Computed values

TiWN2 [P-6m2], +2% (0001) biaxial strain, out-of-plane dimension fixed by PBEsol+SOC => mean Fermi velocity 2.563 10⁵ m/s
lithium gallium selenide [R3m] by AM05 (remark: doubtful: it includes the strain energy of another functional's geometry) => formation energy -0.78 eV per atom